| compound | system | functional | remark | mean ICOHP of the intact Au–Au back bonds before modification, for surface Au bonded to 1 Br of the added atoms [eV] | mean ICOHP of the intact Au–Au back bonds after modification, for surface Au bonded to 1 added Br [eV] |
|---|---|---|---|---|---|
| gold (100) surface, bare before adsorption, with 5.9 × 10¹⁴ Br atoms/cm² adsorbed | lateral cell area of 1.34 nm² | r2SCAN+rVV10 | from a provisional projection | -0.71 | -0.67 |